La2Zr2O5Se2 (I4/mmm) by DD-RSH-CAM with spin-orbit coupling => computed excess of the least direct gap over the band gap by DD-RSH-CAM 0.00 eV
SiTeS (P21/c), (100) surface plane by r2SCAN+rVV10 => surface energy 0.11 J/m2
CuZn3GaS5 (P1), (01-2) surface plane by DFT-r2SCAN => surface energy 0.50 J/m2
scheelite strontium tungstate by r2SCANh => electronic permittivity 3.26, lowest optical vibration at Γ 76 cm⁻¹, highest vibration at Γ, with the longitudinal shift 951 cm⁻¹
K5Na3Nb5W3O24 (P1), (010) surface plane by DFT-r2SCAN => surface energy 0.87 J/m2
NaSc2S3 (C2/m) by DFT-r2SCAN => volume 18.7 Å³/atom
SrFe2(SeO3)4 (P2/m), (21-1) surface plane by r2SCAN+U (remark: may be polar) => surface energy 0.55 J/m2
B3 aluminum phosphide by DFT-HSE06 => computed least direct gap 4.16 eV; vs experimental value: smallest direct gap 3.62 eV (zincblende, 300 K, excitonic gap, photoluminescence)
MnFeB (C2/m), (011) surface plane by DFT-r2SCAN => surface energy 2.44 J/m2
Zr4ON (P-3m1) by DFT-r2SCAN => volume 16.2 Å³/atom
NiTi2(PO4)3 (R-3c) by r2SCAN+U => bulk modulus 146 GPa
Pb6S5 (C2/m) by optB86b-vdW => energy of formation -0.45 eV/atom
CuMg2AlSe4 (I-42m) by DFT-HSE06 => computed least direct gap 2.71 eV, density 3.91 g/cm³, energy above competing phases 14 meV/atom
cubic BaFeO3 (Pm-3m), wavelength: 633, thickness: 10 by r2SCAN+U => least plasma energy over polarisations 3.13 eV, ratio of the second-greatest to the greatest of the three principal plasma energies 1, width of the clear window above the lowest plasmon 0.00 eV, reflectance at 633 nm 29 %, plasmonic quality −ε1/ε2 at 633 nm 0.00, lightness L* 57
NaInCl3 (R3), (0001) surface plane by DFT-r2SCAN => surface energy 0.11 J/m2
InGaO2 (R-3m) by DFT-HSE06 => computed band gap 0.00 eV
scandium pyrogermanate (Sc2Ge2O7) (P21/c) by r2SCAN with the gap of HSE06, with independent particles => film's extinction coefficient k at 365 nm 0.00, film's refractive index n at 365 nm 1.92
Mg3ZnTe4 (P-43m) by DFT-r2SCAN => lattice thermal conductivity along a at 300 K by the Boltzmann equation in r2SCAN 11.65 W/(m K), lattice thermal conductivity along b at 300 K by the Boltzmann equation in r2SCAN 11.65 W/(m K), lattice thermal conductivity along c at 300 K by the Boltzmann equation in r2SCAN 11.65 W/(m K), free path beyond which half of the heat is carried at 300 K by the Boltzmann equation in r2SCAN 194.6 nm, mean lattice thermal conductivity with one isotope of each element at 300 K by the Boltzmann equation in r2SCAN 12.14 W/(m K), share of the heat-carrying phonons' scattering that is by four-phonon collisions at 300 K by the Boltzmann equation in r2SCAN 17.5 %
CaMoO3 (Pnma) by r2SCAN+U+rVV10 => shear modulus 86 GPa, Young's modulus 224 GPa
NbNi4P2 (P42/mnm) by DFT-r2SCAN => energy of formation -0.66 eV/atom
Cu2TeSe3 (Cc) by r2SCAN+rVV10 => lattice thermal conductivity in its best direction at 300 K by the Boltzmann equation in r2SCAN 1.15 W/(m K)
LaTiNbO6 (P3) by DFT-r2SCAN => net moment 0.00 μB/atom
Y3Co4 (C2/m), double counting: fixed, bands: r2scan, kelvin: 600, wavelength: 5000 by r2SCAN+DMFT at 600 K with a fixed double counting, paramagnetic, from the conductivity under 0.5 eV => plasma energy of the conductivity under 0.5 eV by DMFT 3.41 eV
Ge5Te6 (R-3), (01-12) surface plane by DFT-r2SCAN => surface energy 0.14 J/m2